Calculations on S substituting for Al at the (211) twin boundary in θ-CuAl2 (GB solute coverage = 1.36 atoms nm⁻²) with DFT (PBEsol) (remark: not checked against measurements; may include another fault beside the boundary) yield a segregation energy from the same sort of site in bulk CuAl2 (negative if bound) (most stable site) of -0.34 eV.